Computed values

[DFT-r2SCAN] chalcopyrite magnesium germanium diphosphide: holes' distance to the next band at their edge = 0.23 eV
[DFT-r2SCAN] monoclinic Bi2AsS2 (#12): holes' distance to the next band at their edge = 0.33 eV
[a calculation of effective masses (r²SCAN on HSE06's structure, without spin-orbit coupling)] tetragonal Mg5SeS4 (#139): holes' distance to the next band at their edge = 0.00 eV
[DFT-r2SCAN] trigonal Ge3TeSe2 (#156): holes' distance to the next band at their edge = 2.13 eV
[a calculation of effective masses (r²SCAN on HSE06's structure, without spin-orbit coupling)] monoclinic Mg2GeSiN4 (#7): holes' distance to the next band at their edge = 0.10 eV
[a calculation of effective masses (r²SCAN on HSE06+D3's structure, without spin-orbit coupling)] wurtzite-stannite CZSiS: holes' distance to the next band at their edge = 0.15 eV
[DFT-r2SCAN] rhombohedral gallium monosulfide (#166): holes' distance to the next band at their edge = 1.57 eV
[a calculation of effective masses (r²SCAN on HSE06's structure, without spin-orbit coupling)] orthorhombic Zn2InPN4 (#31): holes' distance to the next band at their edge = 0.36 eV
[DFT-r2SCAN] BaGe4O9 (P321): holes' distance to the next band at their edge = 0.05 eV, holes' least distance to the next band, among the states near their edge = 0.00 eV, distance from the holes' edge to the other spin's = 0.00 eV